Compound, Space group, System, Theory, Total magnetic moment change ΔM upon vacancy formation [μ_B]
ordered Mg0.5Cd0.5O, R-3m, V(Cd)^0, DFT (r2SCAN), 1.98